First-principles data

Pd1 Sb2(001) [C2/c], 15.0 Å film
functional: HSE03
work function Φ: 4.65 eV